## HfCr5P3 [P21/m]
r2SCAN meta-GGA results
log moment slope with log volume: 3.07
hydrostatic bulk modulus: 118 GPa

## rhombohedral Cs2KNp3O12 [R-3m, no. 166]
r2SCAN shifted to the HSE06 gap with spin–orbit coupling results
refractive index at long wavelengths: 2.05
electronic permittivity: 4.22
refractive index at 589 nm: 2.20
birefringence at long wavelengths: 0.141
birefringence at 589 nm: 0.276
onset of direct absorption at 1 per μm: 2.58 eV